Computed values

compound & space group & system & functional & calculated bandgap [eV] \\
\hline
francium bismuth bromide (FrBiBr6) & R-3, #148 & - & r2SCAN+SOC & 0.35 \\
full-Heusler Co2FeSi & - & +2.25% equibiaxial strain in (001) & r2SCAN+SOC & 0.00 \\
Ga2GeTe & I-42d, #122 & - & DFT (LDA) & 0.31 \\
VGeW & I4mm, #107 & - & SCAN+rVV10 & 0.00 \\